First-principles data

r2SCAN+D4 run on arsenic oxide trifluoride (space group R3m) finished: formation energy = -1.90 eV/atom
DFT-r2SCAN run on Sr2CoIrO6 (space group I4/m) finished: net magnetic moment μ = 0.60 Bohr magnetons per atom
DFT-r2SCAN run on Ti3CuN (space group Cmcm) finished: theoretical density = 5.63 g cm⁻³, ΔE vs. competing phases = -10 meV per atom, crystal binding energy relative to isolated atoms = 5.49 eV/atom, Fermi-level density of states = 0.74 per eV per atom
DFT-r2SCAN run on GdCo4ZnSi3 (space group I4mm) finished: theoretical density = 7.75 g cm⁻³, crystal binding energy relative to isolated atoms = 4.75 eV/atom, Fermi-level density of states = 0.315 per eV per atom
r2SCAN+rVV10 run on monogermane (space group R-3m) finished: theoretical density = 2.81 g cm⁻³, ΔE vs. competing phases = 309 meV per atom, crystal binding energy relative to isolated atoms = 2.38 eV/atom, Fermi-level density of states = 0.09 per eV per atom
DFT-r2SCAN run on LaAuSn (space group P63/mmc) finished: net magnetic moment μ = 0.00 Bohr magnetons per atom
DFT-HSE06 run on KYTe2 (space group R-3m) finished: calculated direct gap E_g^dir = 3.03 eV
DFT-r2SCAN run on Ce3SiCl3 (space group Pm-3m) finished: theoretical density = 4.53 g cm⁻³, ΔE vs. competing phases = -45 meV per atom, crystal binding energy relative to isolated atoms = 4.78 eV/atom, Fermi-level density of states = 0.59 per eV per atom